DFT results

Crystal, Space group, Case, Theory, Remark, Result
Nb2CN, P-6m2, "(11-20) surface, 6.0 Å film", v2-sregTM, -, DOS within ~0.2 eV of E_F 0.619 states/eV per atom
SiSSe, Cmmm, "Te on the Se site (Te_Se), 1 of 16 replaced", r²SCAN+D4, -, calculated largest energy gap near the Fermi level 2.424 eV; calculated E_gap (HOMO-LUMO) 2.424 eV
InPbClI2, Cmcm, "two-dimensional crystal, layer number N = 1", SOGGA, -, CBM effective mass 0.48 m_0
Cd4HgS3Se2, Imm2, -, HSE06, -, calculated electronic band gap 1.42 eV
LiSc2NbN4, Fmm2, -, r²SCAN, doubtful, reciprocal of the direction-averaged inverse hole effective mass 0.927 m_0
Sr2CoCuP2, P-6m2, "(11-20) face, 7.8 Å thick film", MACE-MPA-0 (machine-learned potential), -, surface energy σ 0.92 J/m^2
AgZnGa, I4mm, "(110) surface, 12.2 Å film", PBEsol, -, DOS within ~0.2 eV of E_F 0.288 states/eV per atom
PdBr2, P4_2/mnm, "Se on the Br site (Se_Br), doped with 25% selenium", rev-vdW-DF2, -, c-axis length 3.734 Å; average nearest-neighbor distance at the 3-coordinate dopant site 2.458 Å; relative change in volume per atom -3.574 %
Ir5ZnAl4, P4/mmm, "(110) face, 8.4 Å thick film", rev-vdW-DF2, doubtful: it includes the strain energy of another functional's geometry, surface energy σ 2.34 J/m^2
tetragonal perovskite PbTiO3, -, "Si on the Pb site (Si_Pb), 1 of 8 replaced", r²SCAN+rVV10, -, substitution energy E_sub 0.90 eV
VHf2TaC4, R-3m, -, HLE17, -, DOS within ~0.2 eV of E_F 0.373 states/eV per atom
wolframite-type MgWO4, P2/c, "Rh on the Mg site (Rh_Mg), 1 of 4 replaced", HSE06, -, substitution energy E_sub 5.51 eV